DFT results

Sr2GeSi2 (C2/m)
functional: r2SCAN meta-GGA
states at the Fermi level: 0.39 per eV per atom

Tl₂CuMnCl₆ (I4/m, #87)
functional: r2SCAN+U
bulk modulus: 31 GPa

Pd₈Ga₂Ge (C2/m, #12)
functional: r2SCAN meta-GGA
colour CIELAB (L*): 80
colour CIELAB (a*): 1
colour CIELAB (b*): 6
colour CIELAB (C*): 6

Cs₂CaSnBr₆ (Fm-3m, #225)
functional: r2SCAN+rVV10
distance to the next valence band: 1.14 eV